DFT results

Task: estimate the harmonic transition-state theory on optB88-vdW//rev-vdW-DF2 result for the reaction MoCpCl* → MoCl* + (Cp)* on Mo(110) (remark: the same calculation in rev-vdW-DF2 missed its lab check on barriers; an adsorbate's ring lies on the surface, and has nearly left its metal).
Answer: lg(k_fwd/s⁻¹) at 200 °C 8.4, lg(k_fwd/s⁻¹) at 300 °C 9.2 and lg(k_fwd/s⁻¹) at 400 °C 9.7

Q: What does harmonic transition-state theory on rev-vdW-DF2 give for CH₂CHCHCH₂(a) → CH₂CHCCH₂(a) + H(a) on the Rh(211) surface with a preadsorbed oxygen density of 5.6 atoms/nm² (1.07 nm² surface supercell) (remark: this method missed its lab check on clean surfaces' barriers; the layer rearranges into a higher form than its reference, and a lower one may exist; the search may have missed a lower arrangement of the layer)?
A: The lg(k_fwd/s⁻¹) at 200 °C is 2.6, the lg(k_fwd/s⁻¹) at 300 °C is 4.3, the lg(k_fwd/s⁻¹) at 400 °C is 5.6 and the log10(k_rev/s⁻¹) at 300 °C, per site at unit coverages is 8.0.

Q: What does harmonic transition-state theory on RPBE//rev-vdW-DF2 give for the decomposition of adsorbed SiCl₃N(CH₃)₂ to adsorbed SiCl₂N(CH₃)₂ and adsorbed Cl on silicon-terminated HfSi(210) (indexed with b < c < a) (remark: the reactant is unbound in this method, so this means little)?
A: The lg(k_fwd/s⁻¹) at 200 °C is 9.7, the lg(k_fwd/s⁻¹) at 300 °C is 10.1 and the lg(k_fwd/s⁻¹) at 400 °C is 10.4.

Q: What does harmonic transition-state theory on RPBE//rev-vdW-DF2 give for the reaction Ru(C6H6)(tmm)* → Ru(C6H6)* + tmm* on Ru(0001) precovered with 10.1 O per nm² (1.59 nm² cell, tmm: trimethylenemethane) (remark: the path may rise further; only an estimate, as no saddle converged; may be too fast, as any rise to the separated fragments isn't counted; the reactant is unbound in this method, so this means little)?
A: The lg(k_fwd/s⁻¹) at 200 °C is 6.6, the lg(k_fwd/s⁻¹) at 300 °C is 7.6 and the lg(k_fwd/s⁻¹) at 400 °C is 8.3.

Task: estimate the harmonic transition-state theory on optB88-vdW//rev-vdW-DF2 result for the reaction CHC* → C2* + H* on Al-terminated D023-ZrAl₃(110) (remark: the same calculation in rev-vdW-DF2 missed its lab check on barriers).
Answer: lg(k_fwd/s⁻¹) at 200 °C 5.4, lg(k_fwd/s⁻¹) at 300 °C 6.8, lg(k_fwd/s⁻¹) at 400 °C 7.8 and log10(k_rev/s⁻¹) at 300 °C, per site at unit coverages 8.3

Task: estimate the harmonic transition-state theory on RPBE//rev-vdW-DF2 result for the reaction Zn(iPr-amd)(C2H5)* → Zn(iPr-amd)* + C2H5* on Co(0001) (iPr-amd: N,N'-diisopropylacetamidinate) (remark: the reactant is unbound in this method, so this means little).
Answer: lg(k_fwd/s⁻¹) at 200 °C 4.9, lg(k_fwd/s⁻¹) at 300 °C 6.1 and lg(k_fwd/s⁻¹) at 400 °C 7.0

Q: What does harmonic transition-state theory on r2SCAN+rVV10//rev-vdW-DF2 give for the dissociation of adsorbed Al(CH₃CH(CH₂)CH₃)2Cl into adsorbed Al(CH₃CH(CH₂)CH₃)Cl and CH₃CH(CH₂)CH₃ on Al/Ru-terminated RuAl(110) (remark: the same calculation in rev-vdW-DF2 missed its lab check on barriers; the slab's lower magnetic state isn't used)?
A: The lg(k_fwd/s⁻¹) at 200 °C is 10.4, the lg(k_fwd/s⁻¹) at 300 °C is 10.9, the lg(k_fwd/s⁻¹) at 400 °C is 11.2, the log10(k_rev/s⁻¹) at 300 °C, per site at unit coverages is 6.9 and the log10 of the probability of reaction per surface impingement from the gas at 300 °C is 0.0.

Q: What does harmonic transition-state theory on optB88-vdW//rev-vdW-DF2 give for CoH(PF₃)₄* dissociation to CoH(PF₃)₃* and PF₃* on the Si-terminated CoSi₂(111) surface at a precoverage of 4.7 I nm⁻² (1.49 nm² surface supercell) (remark: the same calculation in rev-vdW-DF2 missed its lab check on clean surfaces' barriers; only an estimate, as no saddle converged; may be too fast, as any rise to the separated fragments isn't counted)?
A: The lg(k_fwd/s⁻¹) at 200 °C is -5.1, the lg(k_fwd/s⁻¹) at 300 °C is -1.8, the lg(k_fwd/s⁻¹) at 400 °C is 0.6 and the common logarithm of the reaction probability per surface collision from the gas phase at 300 °C, layer blocking not included is -13.8.

Task: estimate the harmonic transition-state theory on optB88-vdW//rev-vdW-DF2 result for the reaction Co(Me-amd)2* → Co(Me-amd)* + Me-amd* on Co/Si-terminated CoSi(100) precovered with 2.6 N(CH3)2 per nm² (1.56 nm² cell, Me-amd: N,N'-dimethylacetamidinate) (remark: the same calculation in rev-vdW-DF2 missed its lab check on clean surfaces' barriers; a lower path may have been missed; DFT didn't follow the whole path; may be too fast, as any rise to the separated fragments isn't counted).
Answer: lg(k_fwd/s⁻¹) at 200 °C 11.5, lg(k_fwd/s⁻¹) at 300 °C 12.0, lg(k_fwd/s⁻¹) at 400 °C 12.3 and common logarithm of the reaction probability per surface collision from the gas phase at 300 °C, layer blocking not included 0.0

Task: estimate the harmonic transition-state theory on RPBE//rev-vdW-DF2 result for the reaction Al(dmap)I2* → AlI2* + dmap* on Al/Cu-terminated θ-CuAl2(101) (dmap: 1-dimethylamino-2-propoxide) (remark: an earlier saddle may be higher; the reactant is unbound in this method, so this means little).
Answer: lg(k_fwd/s⁻¹) at 200 °C 6.2, lg(k_fwd/s⁻¹) at 300 °C 7.5 and lg(k_fwd/s⁻¹) at 400 °C 8.4

Task: estimate the harmonic transition-state theory on RPBE//rev-vdW-DF2 result for the reaction Ir(C2H4)2(acac)* → Ir(C2H4)2* + acac* on Ir(111) precovered with 5.6 CO per nm² (1.61 nm² cell, acac: acetylacetonate) (remark: DFT didn't follow the whole path; may be too fast, as any rise to the separated fragments isn't counted; the reactant is unbound in this method, so this means little).
Answer: lg(k_fwd/s⁻¹) at 200 °C 6.8, lg(k_fwd/s⁻¹) at 300 °C 7.9 and lg(k_fwd/s⁻¹) at 400 °C 8.7

Q: What does harmonic transition-state theory on rev-vdW-DF2 give for *CH₃NH → *CH₂NH + *H over Pt(111) (remark: this method missed its lab check on barriers)?
A: The lg(k_fwd/s⁻¹) at 200 °C is 8.0, the lg(k_fwd/s⁻¹) at 300 °C is 8.9, the lg(k_fwd/s⁻¹) at 400 °C is 9.6 and the log10(k_rev/s⁻¹) at 300 °C, per site at unit coverages is 6.2.

Q: What does harmonic transition-state theory on r2SCAN+rVV10//rev-vdW-DF2 give for the reaction Al(N(CH3)2)(Cp)* → Al(Cp)* + N(CH3)2* on Al-terminated Ni2Al3(10-11) (remark: the same calculation in rev-vdW-DF2 missed its lab check on barriers)?
A: The lg(k_fwd/s⁻¹) at 200 °C is 4.6, the lg(k_fwd/s⁻¹) at 300 °C is 6.4, the lg(k_fwd/s⁻¹) at 400 °C is 7.6 and the log10(k_rev/s⁻¹) at 300 °C, per site at unit coverages is 5.5.

Q: What does harmonic transition-state theory on r2SCAN+rVV10//rev-vdW-DF2 give for splitting of chemisorbed SiF₄ into adsorbed SiF₃ and a fluorine adatom on Si-terminated Mo₅Si₃(110) (remark: the same calculation in rev-vdW-DF2 missed its lab check on barriers)?
A: The lg(k_fwd/s⁻¹) at 200 °C is 2.8, the lg(k_fwd/s⁻¹) at 300 °C is 4.4, the lg(k_fwd/s⁻¹) at 400 °C is 5.4, the log10(k_rev/s⁻¹) at 300 °C, per site at unit coverages is 1.2 and the log10 of the probability of reaction per surface impingement from the gas at 300 °C is -8.3.

Task: estimate the harmonic transition-state theory on rev-vdW-DF2 result for the reaction C2H2* → 2 CH* on Al/Co-terminated CoAl(110) precovered with 4.4 AlCl per nm² (0.91 nm² cell) (remark: this method missed its lab check on clean surfaces' barriers; the barrier may be too high, as the path starts above the reactants' lowest state).
Answer: lg(k_fwd/s⁻¹) at 200 °C -5.3, lg(k_fwd/s⁻¹) at 300 °C -2.0, lg(k_fwd/s⁻¹) at 400 °C 0.2 and log10(k_rev/s⁻¹) at 300 °C, per site at unit coverages 0.7

Task: estimate the harmonic transition-state theory on rev-vdW-DF2 result for the surface reaction MoCl₄* + SiI₃* → MoCl₃* + SiClI₃* on an Si-terminated (101̄1) slab of hexagonal MoSi₂ (remark: this method missed its lab check on barriers; the surface itself rearranges; an adsorbate has partly split; a lower path, on which other bonds change too, may exist).
Answer: log10 of the forward rate constant in s⁻¹ at 200 °C, per site at unit coverages -4.7, log10 of the forward rate constant in s⁻¹ at 300 °C, per site at unit coverages -1.6 and log10 of the forward rate constant in s⁻¹ at 400 °C, per site at unit coverages 0.5

Task: estimate the harmonic transition-state theory on r2SCAN+rVV10//rev-vdW-DF2 result for the reaction NiCp(NO)* → Ni(cyclo[CCHCHCHCH])(NO)* + H* on Ni-terminated δ-Ni2Si(100) (axes b < a < c) precovered with 15.3 Si per nm² (1.05 nm² surface supercell) (remark: the same calculation in rev-vdW-DF2 missed its lab check on clean surfaces' barriers; a lower path, on which other bonds change too, may exist).
Answer: lg(k_fwd/s⁻¹) at 200 °C -10.6, lg(k_fwd/s⁻¹) at 300 °C -6.5, lg(k_fwd/s⁻¹) at 400 °C -3.7 and log10 of the probability of reaction per surface impingement from the gas at 300 °C -0.3

Q: What does harmonic transition-state theory on rev-vdW-DF2 give for the reaction NiCp2* → Ni(Cp)* + (Cp)* on Ni(111) (remark: this method missed its lab check on barriers; the path may rise further; only an estimate, as no saddle converged)?
A: The lg(k_fwd/s⁻¹) at 200 °C is 7.1, the lg(k_fwd/s⁻¹) at 300 °C is 7.9, the lg(k_fwd/s⁻¹) at 400 °C is 8.4, the log10(k_rev/s⁻¹) at 300 °C, per site at unit coverages is -7.4 and the log10 of the probability of reaction per surface impingement from the gas at 300 °C is 0.0.

Q: What does harmonic transition-state theory on RPBE//rev-vdW-DF2 give for CH₃CH₂CH₂CH₂* → CH₃CH₂CH₂CH* + H* on the Si/Ti-terminated C54-TiSi₂(131) surface (lattice parameters a < b < c)?
A: The lg(k_fwd/s⁻¹) at 200 °C is 5.6, the lg(k_fwd/s⁻¹) at 300 °C is 6.9, the lg(k_fwd/s⁻¹) at 400 °C is 7.9 and the log10(k_rev/s⁻¹) at 300 °C, per site at unit coverages is 6.6.

Task: estimate the harmonic transition-state theory on r2SCAN+rVV10//rev-vdW-DF2 result for the reaction SiH₃Cl* → SiH₂Cl* + H* on Si-terminated PtSi(011) (axes b < a < c) precovered with 17.7 Pt per nm² (1.58 nm² surface supercell) (remark: the same calculation in rev-vdW-DF2 missed its lab check on clean surfaces' barriers; an adsorbed state may be short-lived; it may split as it lands; the path may rise further; only an estimate, as no saddle converged; further bonds break past the saddle).
Answer: lg(k_fwd/s⁻¹) at 200 °C 13.0, lg(k_fwd/s⁻¹) at 300 °C 12.9 and lg(k_fwd/s⁻¹) at 400 °C 12.8

Q: What does harmonic transition-state theory on r2SCAN+rVV10//rev-vdW-DF2 give for the reaction SiH₂Cl₂* → SiH₂Cl* + Cl* on Ru/Si-terminated CsCl-type RuSi(110) precovered with 7.2 Cl per nm² (0.97 nm² surface supercell) (remark: the same calculation in rev-vdW-DF2 missed its lab check on clean surfaces' barriers; the layer rearranges into a higher form than its reference, and a lower one may exist; the saddle has no imaginary mode on a rigid slab; the surface itself rearranges; the saddle is mainly another motion than the bond's breaking)?
A: The lg(k_fwd/s⁻¹) at 200 °C is 3.0, the lg(k_fwd/s⁻¹) at 300 °C is 4.7 and the lg(k_fwd/s⁻¹) at 400 °C is 5.9.

Q: What does harmonic transition-state theory on r2SCAN+rVV10//rev-vdW-DF2 give for the dissociation of adsorbed CH₃NC(CH₃)NCH₂ into adsorbed CH₃NC(CH₃)N and CH₂ on Ni/Si-terminated NiSi(010) (lattice parameters b < a < c) (remark: the same calculation in rev-vdW-DF2 missed its lab check on barriers)?
A: The lg(k_fwd/s⁻¹) at 200 °C is -0.3, the lg(k_fwd/s⁻¹) at 300 °C is 2.2, the lg(k_fwd/s⁻¹) at 400 °C is 4.0, the log10(k_rev/s⁻¹) at 300 °C, per site at unit coverages is -0.8 and the log10 of the probability of reaction per surface impingement from the gas at 300 °C is 0.0.

Q: What does harmonic transition-state theory on optB88-vdW//rev-vdW-DF2 give for the reaction MoCp2* → Mo(Cp)* + (Cp)* on Si-terminated Mo3Si(110) (remark: the same calculation in rev-vdW-DF2 missed its lab check on barriers; an adsorbate's ring lies on the surface, and has nearly left its metal)?
A: The lg(k_fwd/s⁻¹) at 200 °C is 12.0, the lg(k_fwd/s⁻¹) at 300 °C is 12.2 and the lg(k_fwd/s⁻¹) at 400 °C is 12.4.

Task: estimate the harmonic transition-state theory on optB88-vdW//rev-vdW-DF2 result for the reaction cyclo[CH(Si)CHCHCHCH]* → (Cp)* + Si* on Si/Ti-terminated Ti5Si3(0001) (remark: the same calculation in rev-vdW-DF2 missed its lab check on barriers; the program warned about an electronic state).
Answer: lg(k_fwd/s⁻¹) at 200 °C 12.6, lg(k_fwd/s⁻¹) at 300 °C 12.7, lg(k_fwd/s⁻¹) at 400 °C 12.8 and log10(k_rev/s⁻¹) at 300 °C, per site at unit coverages 2.5